Computed values

## amorphous InGaZnO4 of low density (4.75 g/cm³), In atom (bonded to 5 O; to 6 O without the defect; 3.00 Å from the defect) at interstitial H (charge -1; as a hydroxyl; nearest metals Ga at 2.4 Å, Zn at 2.5 Å, In at 2.5 Å, Zn at 3.0 Å and In at 3.0 Å)
r2SCAN results
remark: not checked against measurements; a learned potential made the glass; it may ionize in a larger cell; metals trap two of the electrons, and in HSE06 such forms are almost never as stable as charge +1; without the cell's charged background, about 0.2 eV higher per unit of positive charge; with the core hole its sign may differ
initial-state In 1s core-level shift (CLS) from the mean In binding energy in the defect-free film: 0.19 eV
initial-state In 1s core-level shift (CLS) from the same atom's binding energy in the pristine structure: 0.08 eV